DFT results

According to DFT (PBE), Ti$_\text{Mn}$ in sodium manganese dioxide [P$\bar{1}$] (1 in 8) has a total spin magnetic moment of the cell of 3 Bohr magnetons and a largest single-site spin moment (m$_{max}$) of 3.714 Bohr magnetons.